First-principles data

r2SCAN+rVV10 run on bare Cu(111), reaction [C6H6N]* + TaCl5 → Cl* + [C6H6N]TaCl4 at a full inhibitor layer of aniline (bound by aniline → C6H6N* + ½ H2; 5.4 per nm²), less one molecule per cell,, 1.48 nm² cell (remark: not checked against measurements; a higher saddle may lie on the way; a lower path may exist; an unconfirmed saddle) finished: transition-state level, with the zero of energy at the separated reactants = 1.68 eV, activation barrier from the adsorbed state = 2.15 eV
scalar-relativistic Hartree-Fock run on Cd–Cs pair (neutral atoms, isolated), head-on approach along the lowest potential curve found, at the stated c.m. energy (remark: not checked against measurements) finished: distance of closest approach at 1000 eV = 0.738 Å, distance of closest approach at 3000 eV = 0.531 Å
DFT (LDA) run on Be-doped rock-salt MgO (6 Be replacing Mg in 16 formula units), most stable configuration found, fully relaxed, P1 symmetry, pseudocubic a ≤ b ≤ c, clamped single-domain values at 0 K (remark: not checked against measurements; the rock-salt cell is probably only metastable; the rock-salt cell is far from its ideal form; r2SCAN+rVV10 misses the rise in permittivity seen in real (Be,Mg)O films) finished: effective k value along c over ±1 MV/cm = 16.4, field-induced polarization at 1 MV/cm along c (stiffer field polarity) = 1.36 μC cm⁻², Wst at 1 MV/cm (along c, stiffer sense) = 0.68 J/cm³, P(1 MV/cm) − P(0) along c in the softer sense = 1.38 μC cm⁻², electrostatic energy density stored under a field of 1 MV/cm applied in the softer sense of the c axis = 0.69 J/cm³
transition-state theory on rev-vdW-DF2//r2SCAN+rVV10 run on methylated amorphous SiO2 with 2.8 Si-CH3/nm² and 1.4 OH/nm² (model of SiOCH), reaction O-H* + CoCp(CO)2 → O-Co(CO)2* + CpH (CoCp(CO)2 = dicarbonyl(cyclopentadienyl)cobalt) at a full inhibitor layer of bis(dimethylamino)dimethylsilane (bound by SiMe2(NMe2)2 + H* → SiC4H12N* + C2H7N; 0.7 per nm²), 1.45 nm² supercell, gas pressure 10 Pa (remark: not checked against measurements; one patch of a glass that a learned potential made; the slab may have a lower form; with estimated vibrations) finished: log10 of the net rate per site in s⁻¹ at 150 °C, for this reaction in the absence of competing ones = -20.1, log10 of the net rate per site in s⁻¹ at 250 °C, for this reaction in the absence of competing ones = -15.7, log10 of the net rate per site in s⁻¹ at 350 °C, for this reaction in the absence of competing ones = -13.0
transition-state theory with Eckart tunneling on PW6B95-D3(BJ)//ωB97X-D3(BJ) run on gas-phase abstraction Ru(EtCp)2 + H → Ru(cyclo[C(CH2CH2)CHCHCHCH])(EtCp) + H2 (remark: not checked against measurements) finished: log10 k_HPL at 100 °C (k in cm³/molecule/s) = -14.4, log10 k_HPL at 200 °C (k in cm³/molecule/s) = -13.7, log10 k_HPL at 300 °C (k in cm³/molecule/s) = -13.1, log10 k_HPL at 400 °C (k in cm³/molecule/s) = -12.7
transition-state theory on optB88-vdW//r2SCAN+rVV10 run on a-Al2O3 with a surface OH coverage of 7.2 per nm², MoO2Cl2 adsorbed on a full inhibitor layer of CF3C2H4SH (bound by CF3C2H4SH + OH* → C3H4SF3* + H2O; 2.7 per nm²), less one molecule per cell,, supercell area of 1.11 nm² (remark: not checked against measurements; one patch of a glass that a learned potential made; the slab has a lower form; with estimated vibrations) finished: activation energy for molecular desorption from the Arrhenius equation at 400 °C = 1.25 eV, log10 of the rate coefficient for molecular desorption in s⁻¹ at 250 °C = 5.2, log10 of the rate coefficient for molecular desorption in s⁻¹ at 400 °C = 7.9, log10 of the rate coefficient for molecular desorption in s⁻¹ at 550 °C = 9.6
HSE06+rVV10 on r2SCAN+rVV10 geometries run on one W atom on free-standing monolayer 1H-WSe2 with a vacancy of one W and three of its Se neighbours (cut from the upper face) (remark: the same calculation in r2SCAN+rVV10 missed its lab check) finished: maximum binding energy over all sites, relative to the free atom (positive = bound) = 8.80 eV, energy at the top of the pass-through barrier, relative to the atom far from the sheet = -7.35 eV, energy of the lowest-energy site referenced to the adatom on the pristine sheet = -7.63 eV, energy change from an adatom on the pristine sheet to the transition state for crossing the sheet = -6.18 eV
transition-state theory on rev-vdW-DF2//r2SCAN+rVV10 run on bare Pt(111), reaction Si(nPr)(OMe)3 → C6H15O3Si* + H* (by C-H scission; Si(nPr)(OMe)3 = trimethoxy(propyl)silane), 1.07 nm² cell, gas at 10 Pa (remark: this method missed its lab check on sticking probabilities; assumes that the H is carried off; its electronic state is in doubt; with estimated vibrations) finished: log10 of the net rate per site in s⁻¹ at 150 °C, for this reaction in the absence of competing ones = 1.1, log10 of the net rate per site in s⁻¹ at 250 °C, for this reaction in the absence of competing ones = 0.3, log10 of the net rate per site in s⁻¹ at 350 °C, for this reaction in the absence of competing ones = -0.2, log10 of the net rate per site in s⁻¹ at 450 °C, for this reaction in the absence of competing ones = -0.6
r2SCAN+rVV10 run on HfO2 with the antipolar Pbca structure, epitaxially strained to the (111) plane of the polar phase at +2% biaxial strain, in its own lowest-energy orientation finished: cell volume divided by the number of cation sites = 33.74 Å³, average in-plane stress (positive = tensile, negative = compressive) = 8.7 GPa
LAK + defect scattering theory run on Ta in Im-3m, cubic, gallium at a substitutional site finished: dilute-limit defect resistivity per at.% = 6.51 μΩ cm per at.%
PW6B95-D3(BJ)//ωB97X-D3(BJ) run on ligand redistribution CoCl2(g) + AlH3(g) → CoHCl(g) + AlH2Cl(g) (remark: not checked against measurements) finished: ΔrH(298 K) = -6.1 kJ mol⁻¹
optB88-vdW on rev-vdW-DF2 geometries run on pristine Mo(110), ordered monolayer of the phosphonic acid C8H19O3P (R-PO(OH)2 → RPO3H* + ½ H2, R = octyl) (remark: not checked against measurements; a small difference, which magnifies errors) finished: incremental reaction energy per added molecule (3.58 → 4.09 nm⁻², negative if exothermic) = -4.2 eV, incremental reaction energy per added molecule (4.09 → 4.77 nm⁻², negative if exothermic) = -4.5 eV
CCSD(T)//ωB97X-D3(BJ) run on gas-phase dissociative electron attachment e⁻ + CH2=CMeCOOMe → CH3C(CH2)C(O)OCH2⁻ + H, parent molecule: methyl methacrylate (remark: not checked against measurements) finished: thermodynamic energy threshold E_thr at 0 K = 3.57 eV
r2SCAN+rVV10//rev-vdW-DF2 run on adsorbed SiF3I on Si-terminated TaSi2(10-12) (remark: the same calculation in rev-vdW-DF2 missed its lab check) finished: adsorption energy E_ads (negative = bound) = -0.37 eV, formation energy relative to HF(g), SiH4(g), HI(g) and H2(g) = -5.10 eV
CCSD(T)//ωB97X-D3(BJ) run on vapor-phase AlCl2(NC4H8) splitting into neutral AlCl2 and NC4H8 fragments, ligand: pyrrolidino (remark: not checked against measurements) finished: 0 K bond dissociation energy = 4.05 eV
DFT-HSE06 run on 3C-CSi in F-43m, cubic, interstitial lithium, chemical potentials referenced to the elemental phases (remark: a lower state may be missing; not checked against measurements) finished: ΔHf (EF = E_VBM + Eg/2) = 0.72 eV, ground-state defect charge for EF − EV = Eg/2 = 1 e, defect formation energy ΔHD,q (q = +1, EF = EV) = -0.40 eV
scalar-relativistic PBE0 run on K–Ge pair (neutral atoms, isolated), lowest-energy state found, classical scattering from the repulsive branch, as a function of c.m. collision energy (remark: not checked against measurements) finished: σm at 100 eV = 3.82 Å², σm at 300 eV = 2.18 Å², σm at 1000 eV = 1.08 Å², σm at 3000 eV = 0.530 Å²
DFT-PBEsol run on Al replacing Ni at the coincidence heterointerface of NiAl(110) and the Si-terminated (111) face of 3C-SiC, 10:14 surface-cell coincidence at 10.9° rotation, SiC strained by 1.4% and -0.6%, one antisite atom per 1.16 nm² (remark: the same calculation in r2SCAN missed its lab check; an idealized interface, with no sites tried inside the SiC; a lower, rearranged form isn't counted; a lower, rearranged form on a fracture surface isn't counted) finished: Rice–Wang ΔW_sep per antisite atom (NiAl fracture surface, < 0 embrittling) = -0.52 eV
DFT-PBEsol run on Σ = 3 asymmetrical [1-10] tilt boundary (55-4)/(-1-18) in b.c.c. tungsten (remark: the same calculation in r2SCAN missed its lab check) finished: γGB = 1.450 J m⁻²
PBE0-D3(BJ)//ωB97X-D3(BJ) run on gaseous MoCp2, name: bis(cyclopentadienyl)molybdenum (remark: not checked against measurements) finished: adiabatic electron affinity Eea = 0.49 eV, VDE (anion) = 0.56 eV
B2GP-PLYP-D3(BJ)//ωB97X-D3(BJ) run on gas-phase ion-pair formation e⁻ + InMeI → InI⁺ + CH3⁻ + e⁻ (remark: not checked against measurements) finished: thermodynamic energy threshold E_thr at 0 K = 9.35 eV
DFT-r2SCAN run on InGaZnO4 (amorphous), O atom (bonded to 2 In, 1 Ga and 1 Zn; 3.06 Å from the defect) at an O vacancy (charge 0; the missing O was bonded to 1 In, 1 Ga and 2 Zn; nearest metals Ga at 1.5 Å, Zn at 1.7 Å, In at 2.3 Å, Zn at 2.6 Å and Zn at 3.3 Å) (remark: such values missed their lab check; a learned potential made the glass) finished: C_Q (e²qQ/h) of ¹⁷O = 2.71 MHz, electric-field-gradient (EFG) asymmetry η = 0.86
DFT-r2SCAN run on amorphous 4:2:3 indium-gallium-zinc oxide, O atom (bonded to 2 In, 1 Ga and 1 Zn at 1.99 to 2.15 Å), no defects, quench #4 (remark: such values missed their lab check; a learned potential made the glass) finished: C_Q (e²qQ/h) of ¹⁷O = -1.66 MHz, electric-field-gradient (EFG) asymmetry η = 0.40
LAK + Boltzmann transport run on MnP-type NiSi(001), Si termination, smooth bare surface, as-cut spacing of 0.93 Å from the top layer to the (Si) layer below, primitive surface cell (remark: the same calculation in r2SCAN missed its lab check on pure metals) finished: drift-momentum loss fraction 1 − p on electron scattering (specular = 0) = 0.213, one surface's contribution to (ρ − ρ0)d in a thick film, averaged over all current directions = 3.82 μΩ cm nm, Δρ·d per surface, thick-film limit, I ∥ [010] = 5.91 μΩ cm nm, Δρ·d per surface, thick-film limit, I ∥ [100] = 1.71 μΩ cm nm, unrelaxed 1 − p, with p the Fuchs specularity parameter (0 for specular reflection) = 0.217, surface-scattering contribution to the resistivity–thickness product per surface, thick-film limit, for fully diffuse scattering (p = 0) = 17.95 μΩ cm nm
ωB97M-V/C-PCM//B3LYP-D4 run on the aqueous cleavage of the Si-N bond of SiF3-N(SiH3)2 (a cluster model of silicon nitride) by water (helped by F⁻), 3 further explicit waters, etchant at 1 mol/L, associative path (remark: this method missed its lab check) finished: ΔG of the reactant complex vs. separated reactants (25 °C) = 38.0 kJ mol⁻¹, Gibbs free energy at 25 °C of adduct intermediate Int1 referenced to the infinitely separated reactants = -35.0 kJ mol⁻¹, ΔG of TS2 vs. separated reactants (Si–O formation, 25 °C) = -16.7 kJ mol⁻¹, relative Gibbs energy of the adduct INT2 (25 °C, separated reactants as zero) = -23.7 kJ mol⁻¹, G(INT3, adduct) − G(separated reactants) at 25 °C = 22.9 kJ mol⁻¹, Gibbs free energy of TS4 (Si–F cleavage and H transfer) relative to the separated reactants at 25 °C = 27.5 kJ mol⁻¹
r2SCAN + T-matrix and Boltzmann transport run on Si, interstitial nickel, neutral point defects, number density 1·10²⁰ cm⁻³ (remark: this method missed its lab check; rough, as an atom is too loosely held to be harmonic) finished: lattice thermal conductivity κL at 300 K with the defect modeled as a massless force-constant perturbation = 122 W/(m K)
DFT-HSE06 run on zinc-blende BN, iron substituting for boron (remark: this method missed its lab check on levels) finished: PL band width W(300 K) for hole capture by the -1 state = 0.56 eV
binary-encounter-Bethe (BEB) theory on Hartree-Fock orbitals with an ωB97M-V threshold run on gaseous Hdmamp, name: 1-dimethylamino-2-methyl-2-propanol (remark: not checked against measurements) finished: total electron impact ionisation cross-section at 10 eV = 0.233 Å², total electron impact ionisation cross-section at 12 eV = 0.571 Å², total electron impact ionisation cross-section at 15 eV = 1.71 Å², total electron impact ionisation cross-section at 20 eV = 5.57 Å², total electron impact ionisation cross-section at 30 eV = 11.9 Å², total electron impact ionisation cross-section at 50 eV = 17.7 Å²
a collision-limit estimate on ωB97M-V//PBE0-D3(BJ) run on gas-phase reaction BH2Et → BH2 + Et (remark: not checked against measurements) finished: log10 of the upper limit to the high-pressure-limit rate constant (s⁻¹) at 200 °C = -29.0, log10 of the upper limit to the high-pressure-limit rate constant (s⁻¹) at 300 °C = -20.6, log10 of the upper limit to the high-pressure-limit rate constant (s⁻¹) at 400 °C = -14.8
PW6B95-D3(BJ)//ωB97X-D3(BJ) run on reactant-side complex (gas-phase protolysis, CuI + HCOOH → Cu(HCOO) + HI), in the singlet electronic state (remark: not checked against measurements) finished: enthalpy change from the free reactants at 298 K = -105.4 kJ mol⁻¹
r2SCAN+rVV10//rev-vdW-DF2 run on cyclo[C(CH2CH3)CH2CH2CH2CH2]* → cyclo[C(CH2CH3)CH2CH2CH2CH]* + H* on Ni(111) (remark: the same calculation in rev-vdW-DF2 missed its lab check) finished: activation barrier relative to the adsorbed reactant = 0.33 eV
r2SCAN+rVV10//rev-vdW-DF2 run on the reaction Ru(dmbd)(CO)3* → Ru(CH3C(CH)C(CH2)CH3)(CO)3* + H* on Ru(0001) precovered with 3.8 NH per nm², 1.59 nm² cell, dmbd: 2,3-dimethylbutadiene (remark: the same calculation in rev-vdW-DF2 missed its lab check on clean surfaces' barriers; DFT didn't follow the whole path) finished: activation barrier relative to the adsorbed reactant = 0.59 eV, Ea,app (from the gas-phase reactant) = -3.13 eV, transition-state destabilization relative to the clean surface, both energies referenced to the gas (positive = less stable) = 1.09 eV